Simulation summary

| formula | system | functional | remark | result |
|---|---|---|---|---|
| α-cristobalite SiO2(101) slab with single (Q3) silanols at a coverage of 4.9 nm⁻² | C atom (in C4H12NOSi; bonded to 3 H and Si) of the adsorbed product of the step O-SiMe2(NMe2)* + N2O → O-SiMe(NMe2)(OMe)* + N2 (earlier: SiMe2(NMe2)2 binds at O-H and loses NMe2 as HNMe2), coverage 0.61 per nm² | PBEsol ΔSCF on r²SCAN+rVV10 geometries | not checked against measurements; the product may have lower forms | C 1s binding energy shift relative to C bonded to 3 H and one Si in gas-phase SiMe2(NMe2)2 0.78 eV |
| bare Ru(0001) | C atom (bonded to H and 2 C, and to 2 Ru of the surface; one of 2 alike) of intact adsorbed RuCp2, coverage 0.99 per nm² | RPBE ΔSCF on r²SCAN+rVV10 geometries | not checked against measurements; partly dissociated, with a bond stretched by over 18%; at best metastable, as a reacted form is lower | chemical shift of the carbon 1s binding energy relative to C with one H, 2 C and one Ru as neighbours in ruthenocene vapour, with the surface's pre-adsorption work function added -0.53 eV |
| Mo(110) slab with a p(2×1) array of O adatoms in threefold-coordinated hollows (½ monolayer) | C atom (in C2H5; bonded to 2 H and C, and to 2 Mo of the surface) of reacted AlEt3 (split into C4H10Al (on O) and C2H5 (on Mo)), coverage 0.89 per nm² | PBEsol ΔSCF on r²SCAN+rVV10 geometries | not checked against measurements; other products may be lower | core-level C 1s binding-energy shift (relative to C bonded to 2 H, C and Al in gaseous AlEt3, after adding the adsorbate-free surface's work function) -0.61 eV |
| hydroxylated monoclinic HfO2(-111), with 2.3 terminal OH and 2.3 bridging OH per nm² | C atom (bonded to 3 H and C; one of 3 alike) of intact adsorbed tBuCOOH, coverage 0.76 per nm² | PBEsol ΔSCF on r²SCAN+rVV10 geometries | not checked against measurements; at best metastable, as a reacted form is lower | core-level C 1s binding-energy shift (relative to C bonded to 3 H and C in gaseous tBuCOOH) -0.82 eV |